First-principles data

Within r²SCAN with HSE06 band edges, a substitutional Ba impurity at the Al site (Ba_Al) in tetragonal ordered In0.5Al0.5P in P-4m2, no. 115 (in the growth that favours it most, with chemical potentials relative to the elements of -2.41 eV for Ba and -1.19 eV for Al) (remark: not converged with the cell's size; the defect may not keep this charge in a larger cell; not checked against measurements) is found to have a formation energy E_f of the defect with charge +3 for a Fermi level at the top of the valence band of 3.67 eV.

Within r²SCAN+rVV10 with HSE06 band edges + a hydrogenic model with r²SCAN's band mass, Na on Pb's site in galena (PbS) in Fm-3m (in the growth that favours it most, with chemical potentials relative to the elements of -1.79 eV for Na and -1.11 eV for Pb) (remark: not checked against measurements) is found to have a formation energy E_f of the defect with charge 0 for a Fermi level at the top of the valence band of -0.20 eV.

Within r²SCAN with HSE06 band edges, an interstitial W atom (W_i) in cubic ordered In0.25Al0.75P in P-43m, no. 215 (an ordered alloy, in the growth that favours it most, with chemical potentials relative to the elements of -0.09 eV for W) (remark: a lower state may be missing; an unsure finite-size correction; not checked against measurements) is found to have a formation energy E_f of the defect with charge +3 for a Fermi level at the top of the valence band of 2.23 eV.

Within HSE, a substitutional Nb impurity at the B site (Nb_B) in c-BAs (with the pure elements as reservoirs) (remark: a hybrid suits this metal reservoir poorly; not checked against measurements) is found to have a formation energy E_f of the defect with charge -2 for a Fermi level at the top of the valence band of 7.54 eV.

A substitutional Ni impurity at the Sc site (Ni_Sc) in bixbyite Sc2O3 (on the 8a site with 6 O neighbours at a mean 2.12 Å, with the pure elements as reservoirs) was studied in HSE (remark: a hybrid suits this metal reservoir poorly; not checked against measurements), where its formation energy E_f of the defect with charge -2 for a Fermi level at the top of the valence band equals 14.65 eV.

A substitutional Se impurity at the O site (Se_O) in cubic Y2O3 in Ia-3, no. 206 (in the growth that favours it most, with chemical potentials relative to the elements of -4.2 eV for Se and -6.46 eV for O) was studied in r²SCAN with HSE06 band edges (remark: not checked against measurements), where its formation energy E_f of the defect with charge +3 for a Fermi level at the top of the valence band equals -1.50 eV.

An interstitial N atom (N_i) in cubic ordered Mg0.75Cd0.25Te in P-43m, no. 215 (an ordered alloy, with the pure elements as reservoirs) was studied in HSE (remark: a lower state may be missing; not checked against measurements), where its formation energy E_f of the defect with charge -3 for a Fermi level at the top of the valence band equals 9.79 eV.

A substitutional P impurity at the S site (P_S) in cubic ordered ZnSe0.25S0.75 in P-43m, no. 215 (an ordered alloy, in the growth that favours it most, with chemical potentials relative to the elements of -0.4 eV for P and -1.77 eV for S) was studied in r²SCAN with HSE06 band edges (remark: an unsure finite-size correction; not checked against measurements), where its formation energy E_f of the defect with charge +3 for a Fermi level at the top of the valence band equals 1.50 eV.

Cr on Si's site in Si2CN4 in Aea2 (with chemical potentials relative to the elements of -1.75 eV for Cr and -2.98 eV for Si) was studied in r²SCAN with HSE06 band edges (remark: the host itself is unstable; the chemical potentials are unsure; not checked against measurements), where its formation energy E_f of the defect with charge +2 for a Fermi level at the top of the valence band equals 0.30 eV, its formation energy E_f of the defect with charge +1 for a Fermi level at the top of the valence band equals 0.44 eV, its formation energy E_f of the defect with charge 0 for a Fermi level at the top of the valence band equals 1.57 eV, its formation energy E_f of the defect with charge -1 for a Fermi level at the top of the valence band equals 4.54 eV, its formation energy E_f of the defect with charge -2 for a Fermi level at the top of the valence band equals 9.12 eV and its E_form (E_F at midgap) equals 1.57 eV.

Within r²SCAN+rVV10 with HSE06 band edges, W on Zn's site in MgZnSe2 in P-4m2 (an ordered alloy, in the growth that favours it most, with chemical potentials relative to the elements of 0 eV for W and -0.74 eV for Zn) (remark: not checked against measurements) is found to have a formation energy E_f of the defect with charge +2 for a Fermi level at the top of the valence band of 0.59 eV, a formation energy E_f of the defect with charge +1 for a Fermi level at the top of the valence band of 2.01 eV, a formation energy E_f of the defect with charge 0 for a Fermi level at the top of the valence band of 4.15 eV, a formation energy E_f of the defect with charge -1 for a Fermi level at the top of the valence band of 6.85 eV, a formation energy E_f of the defect with charge -2 for a Fermi level at the top of the valence band of 10.10 eV and an E_form (E_F at midgap) of 3.48 eV.

An interstitial Ar atom (Ar_i) in monoclinic ordered Sc0.125Al0.875N in Cm, no. 8 (an ordered alloy, in the growth that favours it most, with chemical potentials relative to the elements of 0 eV for Ar) was studied in r²SCAN with HSE06 band edges (remark: a lower state may be missing; not converged with the cell's size; not checked against measurements), where its formation energy E_f of the defect with charge +1 for a Fermi level at the top of the valence band equals 7.07 eV, its formation energy E_f of the defect with charge 0 for a Fermi level at the top of the valence band equals 9.00 eV, its formation energy E_f of the defect with charge -1 for a Fermi level at the top of the valence band equals 14.52 eV, its formation energy E_f of the defect with charge -2 for a Fermi level at the top of the valence band equals 20.13 eV and its E_form (E_F at midgap) equals 9.00 eV.

Within r²SCAN with HSE06 band edges, a substitutional C impurity at the Zn site (C_Zn) in cubic ordered Mg0.125Zn0.875Se in F-43m, no. 216 (an ordered alloy, on the 24g site with 4 Se neighbours at a mean 2.46 Å, in the growth that favours it most, with chemical potentials relative to the elements of 0 eV for C and -1.67 eV for Zn) (remark: not checked against measurements) is found to have a formation energy E_f of the defect with charge +2 for a Fermi level at the top of the valence band of 3.13 eV, a formation energy E_f of the defect with charge +1 for a Fermi level at the top of the valence band of 3.79 eV, a formation energy E_f of the defect with charge 0 for a Fermi level at the top of the valence band of 5.08 eV, a formation energy E_f of the defect with charge -1 for a Fermi level at the top of the valence band of 6.92 eV, a formation energy E_f of the defect with charge -2 for a Fermi level at the top of the valence band of 9.91 eV and an E_form (E_F at midgap) of 5.04 eV.